Simulation summary

B3LYP-D4/C-PCM run on the aqueous cleavage of the Si-N bond of Si(NH2)F2-N(SiH3)2 (a cluster model of silicon nitride) by HF, 3 further explicit waters, etchant at 1 mol/L, associative path (remark: this method missed its lab check; ωB97M-V's Si-N barriers are far below those from measured etch rates) finished: increase in Gibbs energy at 25 °C across the pair of points setting the barrier in ωB97M-V = 41.8 kJ/mol
DFT-r2SCAN run on a-In–Ga–Zn–O with cation ratio In:Ga:Zn = 1:3:2, Ga atom (bonded to 5 O; 3.93 Å from the defect) at an O vacancy holding one H (charge +1; as H on metal; the missing O was bonded to 1 Ga and 3 Zn; nearest metals Ga at 1.7 Å, Zn at 2.1 Å, Zn at 2.1 Å, Zn at 2.3 Å and Ga at 3.0 Å) (remark: not checked against measurements; a learned potential made the glass; without the cell's charged background, about 0.2 eV higher per unit of positive charge; with the core hole its sign may differ) finished: initial-state Ga 1s binding energy relative to the average for gallium in the defect-free film = 0.01 eV, change in the atom's initial-state Ga 1s binding energy on introducing the defect = 0.08 eV
ωB97M-V//r2SCAN+rVV10 run on β-Si3N4(0001) with 6.0 F and 6.0 NH per nm², etch step (*N)SiF3 + *Si-F → *N-*Si + SiF4(g), where the two that stay were already bonded before the step (SiF4 leaving, with a neighbour's F; once the site has reacted with 2 HF), 1.50 nm² cell (remark: r2SCAN+rVV10 missed its lab check on barriers; a higher saddle may lie on the way; the saddle covers only part of the step) finished: E_a = 2.79 eV, max_(i<j) (E_j − E_i) along the reaction path, including desorption = 3.27 eV
DFT-HSE06 run on interstitial H in amorphous InGaZnO4 (cooled at 3 K/ps), mean over 3 sites with 2 In around the hydroxyl's O, Fermi level at the conduction band minimum, against ½H2 (remark: a learned potential made the glass; not checked against measurements) finished: defect formation energy, q = +1 = -0.73 eV
ωB97M-V//r2SCAN+rVV10 with a CCSD(T) cluster correction run on hydrogen-terminated Si(001)-2×1 surface, in-plane strain −1.5% (positive = tensile), reaction Si3H8(g) + H* → SiH3* + Si2H6(g) (exchange with a surface group; the molecule's Si atom gives one of its own H atoms to the leaving group, and takes the surface's) at a surface Si atom, 2.29 nm² supercell (remark: not checked against measurements) finished: binding energy before reaction (negative if bound) = -0.58 eV, energy of the separated products relative to the separated reactants = -0.28 eV, reaction energy from separated reactants to adsorbed products, before desorption = -0.69 eV, E_des (product) = 0.41 eV
r2SCAN+rVV10 run on rhombohedral Sb2Te3 (R-3m), interstitial Ru finished: Bader charge on Ru for defect charge state q = +1 = 0.00 e, Bader charge on Ru for defect charge state q = -2 = -0.38 e
r2SCAN+rVV10 run on W-site Cr paired with a neighbouring Se vacancy in free-standing ML 2H-WSe2 (remark: such values missed their lab check) finished: (+1/0) charge transition level above the VBM = -0.16 eV, (+1/0) charge transition level below the CBM = 1.86 eV, ε(+1/0) vs. vacuum = -5.50 eV, (0/-1) charge transition level above the VBM = 0.79 eV, (0/-1) charge transition level below the CBM = 0.91 eV, ε(0/-1) vs. vacuum = -4.55 eV
HSE06 (relaxed in HSE06) run on O interstitial in amorphous In-Ga-O (In:Ga = 2:1), at a site where it rests at charge 0 as a peroxide ion, with O bonded to Ga at 1.98 Å, In at 2.30 Å, In at 2.32 Å, and O bonded to Ga at 2.13 Å, In at 2.13 Å (remark: a learned potential made the glass; not checked against measurements, and a related check on crystals missed; the RPA puts such levels lower in energy; one site in one model) finished: (0/-2) charge transition level below the CBM = 0.93 eV
r2SCAN+rVV10 run on hydroxylated α-cristobalite SiO2(101) (single silanols, 4.9 OH/nm²), band of the bend of OH bonded to Si (the 2nd highest in wavenumber of 3 such; one mode per cell) at the reacting site after the step O-H* + HfCp(NMe2)3 → O-Hf(C5H5)(NMe2)2* + HNMe2, 1.6 nm² surface cell (remark: not checked against measurements; the product may have lower forms) finished: IR intensity per cell with the field normal to the surface = 1.5 km/mol
r2SCAN+rVV10 run on free-standing HfO2 slab (parent phase: polar orthorhombic Pca21, orientation: (011), cation layers: 8), polar along c, each face carrying 2 × 2 F in place of 2 O per 37 Å² (remark: not checked against measurements) finished: ECN of cation layer 7 from the P+ surface = 6.6, ECN of cation layer 8 from the P+ surface = 5.7
DFT-HSE06 run on vacancy-compensated Er-doped Pca2₁ ZrO2, Er on 18.8% of cation sites and vacancies on 4.69% of O sites, zero external stress, one Zr26Er6O61 SQS supercell, one domain, index 1 for the long axis and 3 for the polar axis, pointing along P relative to fluorite (remark: not checked against measurements; the polar phase is strongly distorted; a more distorted form of the stress-free polar phase is lower) finished: stiffness matrix element C44 = 65 GPa, stiffness matrix element C55 = 53 GPa, stiffness matrix element C66 = 75 GPa
PBEsol ΔSCF on r2SCAN+rVV10 geometries run on (2×2)-O_fcc/Ir(111) at θ_O = 0.25, Cl atom (in CH3AlCl; bonded to Al) of reacted AlMe2Cl (split into CH3AlCl (on Ir and O) and CH3 (on O)), θ = 0.98 nm⁻² (remark: its lab check passed, but had no case like this; other products may be lower) finished: Cl 2p3/2 binding energy (referenced to the Fermi level, calibrated to one measured line) = 198.46 eV
DFT-PBEsol run on wurtzite-type Al0.75Sc0.25N with calcium substituted on 4.17% and silicon on 4.17% of the cation sites, zero pressure, one Al32Sc12Si2Ca2N48 SQS, single-domain state (remark: not checked against measurements) finished: stiffness matrix element C11 = 293 GPa, stiffness matrix element C12 = 144 GPa, stiffness matrix element C13 = 124 GPa, stiffness matrix element C33 = 221 GPa, stiffness matrix element C44 = 92 GPa
DFT-HSE06 run on tetragonal P42/nmc HfO2 with Gd and Ta substituting 12.5% and 12.5% of the cations, respectively, zero stress, one Hf24Gd4Ta4O64 special quasirandom structure (SQS) (remark: not checked against measurements; the tetragonal cell is distorted, and is tetragonal only on average) finished: minimum pseudocubic lattice parameter = 5.119 Å, intermediate pseudo-cubic cell parameter = 5.133 Å, long-axis lattice parameter of the pseudocubic cell = 5.180 Å
rev-vdW-DF2 run on reaction Ru(acac)(CO)2* → Ru(acac)(CO)* + CO* on Ru(0001), acac: acetylacetonate (remark: this method missed its lab check) finished: E_TS − E_IS, with the adsorbed reactant as initial state = 0.37 eV
PBE0-D3(BJ) run on gaseous Ru(C6H6)(chd), chd: 1,3-cyclohexadiene finished: r_min(Ru–C) from the Ru center to the ligand = 2.120 Å, longest Ru-C bond length from the central atom to a ligand = 2.227 Å, intrinsic atomic orbital (IAO) charge on the central Ru = 0.58 e, Bader charge on the central Ru = 0.62 e